At the ωB97X-D3(BJ) level, gaseous Te(OiPr)2 (name: diisopropoxotellurium) shows a Hirshfeld charge on the Te atom of 0.31 e and a Hirshfeld charge on each isopropoxo ligand of -0.15 e.